Calculated properties

| crystal | symmetry | functional | remark | magnetic moment [μB/atom] |
|---|---|---|---|---|
| NaMnTe$_2$ | P$\bar{3}$m1 | r2SCAN meta-GGA | the magnetic order is undecided | 1.00 |
| In(SeO$_4$)(OH) | P2$_1$/c | HSE06+D3 | - | 0.00 |
| CrB-type YGe | - | r2SCAN meta-GGA | - | 0.00 |
| Hf4Ti3In2PbB6N2 | R-3m | r2SCAN meta-GGA | - | 0.00 |
| Mg$_2$CdS$_3$ | I4/mmm | r2SCAN meta-GGA | - | 0.00 |
| Sr$_{16}$Cr$_7$W$_8$SbO$_{48}$ | P1 | r2SCAN+U | - | 0.16 |
| SrCaTiGeO$_6$ | R3 | r2SCAN meta-GGA | - | 0.00 |
| Ce3(PO4)4 | P1 | r2SCAN+U | - | 0.00 |
| La$_3$SnN | Pm$\bar{3}$m | r2SCAN+rVV10 | - | 0.00 |
| MgZrAs2 | I41/amd | r2SCAN meta-GGA | - | 0.00 |
| Rh16(BSO2)(BO3)15 | P1 | B3LYP | - | 0.00 |
| Y$_2$MnIr$_5$B$_2$ | P4/mbm | r2SCAN meta-GGA | - | 0.00 |
| Cu$_2$HgSiSe$_3$S | Cm | r2SCAN meta-GGA | - | 0.00 |
| Sc$_3$Ni$_{13}$B$_2$ | P6/mmm | r2SCAN meta-GGA | the magnetic order is undecided | 0.00 |
| La$_2$YB$_3$O$_9$ | C2/c | r2SCAN meta-GGA | - | 0.00 |
| Ir$_2$Sn$_3$ | P6$_3$/mmc | r2SCAN meta-GGA | - | 0.00 |